Calculated properties

formula, case, theory, remark, "defect transition level above the valence band of GaN for charge 0 → -1, without lattice relaxation after the transition [eV]", relaxation energy after the vertical transition from charge 0 to -1 [eV], "defect transition level above the valence band of GaN for charge -1 → 0, without lattice relaxation after the transition [eV]", relaxation energy after the vertical transition from charge -1 to 0 [eV], ΔQ = (Σ mi ΔR_i²)^½ between charge states 0 and -1 [amu^½ Å]
a Ga vacancy near the interface of SiO2 on the polar faces of GaN, "5.9 Å into the GaN from interface 1, the Ga face, (0001), of GaN against SiO2, at a site bonded to 4 N", HSE06, one site in one model; this method missed its lab check; includes rebonding, 1.89, 0.59, 0.71, 0.60, 8.5